DFT results

compound; symmetry; case; functional; remark; result
Rb15Ag8Tb8CuCl48; Fmm2; -; PBEsol; -; ΔHf -1.81 eV/atom
Pd3Bi4; C2/m; (11-1) face; r2SCAN; -; surface energy σ 0.58 J/m2
NaGdZn6V16O48; P1; (01-1) face; r2SCAN; -; surface energy σ 0.61 J/m2
ZnNiSi2O6; C2/c; (110) face; r2SCAN; -; non-dissociative H2 adsorption energy with the r2SCAN functional -0.14 eV
BaLaNiPaO6; Pc; -; r2SCAN+U; the magnetic order is undecided; magnetization M 0.00 μ_B/atom
CrTiO5; Cc; -; r2SCAN; -; "theoretical density 3.17 g/cc; signed distance to the hull of all other phases (positive above) 28 meV per atom; atomisation energy per atom 5.55 eV/atom"
Tl4SeCl2; I-42d; (101) face, same facet, different termination; r2SCAN+rVV10; -; surface energy σ 0.29 J/m2
Hf3In2C2; R-3m; -; r2SCAN; -; "theoretical density 10.89 g/cc; signed distance to the hull of all other phases (positive above) 54 meV per atom; atomisation energy per atom 6.34 eV/atom; DOS at EF 0.43 per eV per atom"